DFT results

| compound | space group | functional | incompressibility [GPa] |
|---|---|---|---|
| LiScZn17 | #160 | r2SCAN+rVV10 | 91 |